DFT results

[PBE0-D3(BJ)//ωB97X-D3(BJ)] intermediate of the gas-phase ligand exchange Cu(acac)2 + Al(C2H5)3 → Cu(C2H5)(acac) + Al(C2H5)2(acac), doublet, with both the old and the new bonds; acac: acetylacetonate (remark: not checked against measurements): enthalpy relative to the separated reactants at 298 K = -86.0 kJ/mol
[PW6B95-D3(BJ)//ωB97X-D3(BJ)] an intermediate of the gas-phase oxidative addition NbCp(CO)3 + CH4 → NbH(CH3)Cp(CO)3, singlet, with both the old and the new bonds, off the path (remark: not checked against measurements): enthalpy relative to the separated reactants at 298 K = -37.3 kJ/mol
[r2SCAN-D4//ωB97X-D3(BJ)] the reactant complex of the gas-phase oxidative addition TaHCp2 + Cl2 → TaHCp2Cl2, triplet (remark: not checked against measurements; strong spin-orbit coupling is left out): enthalpy relative to the separated reactants at 298 K = -8.0 kJ/mol
[r2SCAN-D4//ωB97X-D3(BJ)] initial complex formed between Ti(NH₂)Cl₃ and NH₃ in the gas phase before protolytic cleavage to Ti(NH₂)₂Cl₂ and HCl, 2S+1 = 1 (remark: not checked against measurements): enthalpy relative to the separated reactants at 298 K = -63.4 kJ/mol